the reaction Ti(CH3C(CH2)CH3)(N(CH3)2)2Cl* → Ti(N(CH3)2)2Cl* + CH3C(CH2)CH3* on Al-terminated γ-TiAl(110) | rev-vdW-DF2 (remark: the program warned about an electronic state) | d(Ti–C) at the transition state for the bond being cleaved 3.98 Å | absolute value of the transition-state imaginary frequency, frozen slab 97 cm^-1 | q_Bader(ads) at the TS -2.14 e | ZPE(TS) − ZPE(reactant state) -0.04 eV
Ti(CH3CH(CH2)CH3)F3* + H* → TiF3* + CH3CH(CH3)CH3* on the Al-terminated Al3Ti(110) surface | rev-vdW-DF2 | d(Ti–C) at the transition state for the bond being cleaved 2.25 Å | r(C···H) of the newly forming bond in the transition structure 1.57 Å | absolute value of the transition-state imaginary frequency, frozen slab 704 cm^-1 | q_Bader(ads) at the TS -1.80 e | ZPE(TS) − ZPE(reactant state) -0.02 eV
the reaction Ti(Cp)* → Ti* + (Cp)* on Si/Ti-terminated C54-TiSi2(131) (axes a < b < c) | rev-vdW-DF2 (remark: a much lower path may exist) | d(Ti–C) at the transition state for the bond being cleaved 2.79 Å | absolute value of the transition-state imaginary frequency, frozen slab 97 cm^-1 | q_Bader(ads) at the TS 0.46 e | ZPE(TS) − ZPE(reactant state) -0.05 eV